DFT results

We ran HSE on interstitial H near the interface of SiO2 on GaN(1-100) (2.1 Å into the amorphous SiO2 from interface 1, bonded to 1 O at charge +1, bonded to 1 Ga at charge -1) (remark: one site in one model; one charge is only metastable; the H stays a proton, with its electrons on the stack's own atoms; its depth differs with its charge; this method missed its lab check; includes rebonding) and found that its vertical level above valence band of GaN (charge -1 to 0) is 0.48 eV, its relaxation energy after the vertical transition (charge -1 to 0) is 2.90 eV and its mass-weighted displacement ΔQ between the charge states (0/-1) is 16.6 amu^½ Å. When an O vacancy near the interface of SiO2 on Si3N4 (model 2) (3.2 Å into the amorphous SiO2 from interface 1, at a site bonded to 2 Si) is calculated with TASK (remark: one site in one model; one charge is only metastable; the same calculation in HSE06 missed its lab check), the transition level above valence band of amorphous Si3N4 (+2/0) is -0.46 eV and the transition level above valence band of amorphous Si3N4 (+1/0) is -1.15 eV. When calcium diffusion by exchange with a vacancy in HfN (hafnium(III) nitride) [Fm3̄m] (on Hf's site, paired with a vacancy of Hf, rich limits set by the pure elements or spontaneous vacancies, ignoring other compounds) is calculated with optB86b-vdW on r2SCAN geometries (remark: the same calculation in r2SCAN missed its lab check; diffusion in real samples may be far faster), the activation energy of diffusion with equilibrium vacancies (Hf-rich) is 6.42 eV and the activation energy of diffusion with equilibrium vacancies (N-rich) is 4.76 eV. We ran rev-vdW-DF2 on SiHI₂ on CoSi(100) with mixed Co/Si termination and a Me-amd precoverage of 3.2 per nm² (1.56 nm² cell, Me-amd: N,N'-dimethylacetamidinate) (remark: the layer has a lower arrangement that the search missed) and found that its net Bader charge on the adsorbate is -0.39 e, its work function change on adsorption is 0.90 eV and its highest harmonic wavenumber of the adsorbate is 2104 cm-1. When the reaction Rh(EtCp)(chd)* → Rh(cyclo[C(CHCH3)CHCHCHCH])(chd)* + H* on Rh(211) precovered with 1.1 (EtCp) per nm² (1.78 nm² cell, chd: 1,3-cyclohexadiene) is calculated with harmonic transition-state theory on RPBE//rev-vdW-DF2 (remark: DFT didn't follow the whole path; may be too fast, as any rise to the separated fragments isn't counted), the log10 of the reaction probability per collision from the gas (300 °C, if the layer doesn't block it) is -11.8. When a Br atom (bonded to 3 Cu of the surface; one of 3 alike) of reacted SbBr3 (split into Sb (on Cu) and 3 × Br (on Cu)) on adsorbate-free Cu (111) facet (coverage 1.14 per nm²) is calculated with r2SCAN ΔSCF on r2SCAN+rVV10 geometries (remark: not checked against measurements; other products may be lower), the core-level Br 3d5/2 binding-energy shift (relative to Br bonded to Sb in gaseous SbBr3, after adding the adsorbate-free surface's work function) is -2.32 eV, the initial-state part of the Br 3d5/2 shift (relative to Br bonded to Sb in gaseous SbBr3, after adding the adsorbate-free surface's work function) is 0.23 eV and the final-state (screening) part of the Br 3d5/2 shift (relative to Br bonded to Sb in gaseous SbBr3, after adding the adsorbate-free surface's work function) is -2.55 eV. When an indium-vacancy complex in Ge (germanium) (net spin 0 μB at charge -1 and 1 μB at charge -2) is calculated with HSE (remark: it has rearranged away from the named sites; the spin is unsure; depends on the cell's size; such values missed their lab check), the relaxation energy (charge -1, from the geometry of charge -2) is 0.02 eV, the Huang Rhys factor (charge -1, from the geometry of charge -2) is 0.97, the effective phonon energy (charge -1, along the -1/-2 configuration coordinate) is 17 meV, the relaxation energy (charge -2, from the geometry of charge -1) is 0.02 eV, the Huang Rhys factor (charge -2, from the geometry of charge -1) is 1.0 and the effective phonon energy (charge -2, along the -1/-2 configuration coordinate) is 18 meV. When a C atom (in C2H5Ga; bonded to 2 H, C and Ga) of the adsorbed product of the step O-H* + O-GaEt2* → (O)2GaEt* + C2H6 (earlier: GaEt3 binds at O-H and loses Et as C2H6) on amorphous InGaZnO4 with 6.9 OH per nm² (coverage 0.86 per nm²) is calculated with r2SCAN ΔSCF on r2SCAN+rVV10 geometries (remark: not checked against measurements; one small patch, and a learned potential made the glass; the surface is metastable, as it has a lower form; the product may have lower forms), the core-level C 1s binding-energy shift (relative to C bonded to 2 H, C and Ga in gaseous GaEt3) is -0.75 eV, the initial-state part of the C 1s shift (relative to C bonded to 2 H, C and Ga in gaseous GaEt3) is 0.20 eV and the final-state (screening) part of the C 1s shift (relative to C bonded to 2 H, C and Ga in gaseous GaEt3) is -0.95 eV. We ran RPBE//rev-vdW-DF2 on CH₃O adsorbed on the (110) face of molybdenum with an existing adlayer of 2.3 acac/nm² (1.75 nm² cell, acac: acetylacetonate) (remark: the same calculation in rev-vdW-DF2 missed its lab check on clean surfaces; the layer has a lower arrangement that the search missed; the clean surface's cell may differ in width) and found that its change in adsorption energy from the clean surface (positive if weaker) is 0.44 eV. We ran HSE06 on r2SCAN geometries on InAlP2 (P-4m2) with Te on 6.25% of the P sites (1.4×10²¹ cm⁻³) (ordered alloy, periodic array of neutral dopants, at the undoped r2SCAN lattice, no spin-orbit coupling) (remark: not checked against measurements) and found that its dopant scattering potential for electrons (rms matrix element times cell volume, between states 1.11 Å⁻¹ apart and 0.14 eV from the band edge) is 110 eV Å³. We ran rev-vdW-DF2 on r2SCAN+rVV10 geometries on the reaction Si-O + H2S → Si-SH + H-O of one molecule with one Si-O bond in La₂Si₂O₇ with an amorphous structure (at one 1.66 Å bond picked as typical, with the attacked Si bonded to 4 O, and the leaving O to 2 Si at an angle of 118° to the bond) (remark: barely checked against measurements; a learned potential made the glass; other bonds change too; probably about 0.2 eV too low, to judge by coupled cluster on molecules; the search is unsure in glasses with a metal; the highest of 2 saddles; a higher saddle may lie on the way) and found that its transition-state energy (relative to the free gas and the empty glass) is 2.41 eV. We ran HSE on hafnium-site beryllium in monoclinic hafnium(IV) oxide (charge -1, spin 1/2, about C1 symmetry, nucleus: O with 3 Hf at 2.09 to 2.18 Å and 1 O at 2.19 Å, 2.19 Å from the atom with the most spin) (remark: this charge is never the stable one) and found that its principal ¹⁷O hyperfine value (smallest in size) is -5.86 MHz, its principal ¹⁷O hyperfine value (middle in size) is -6.69 MHz, its principal ¹⁷O hyperfine value (largest in size) is -156 MHz and its core-polarization part of the isotropic ¹⁷O hyperfine coupling is 42.8 MHz.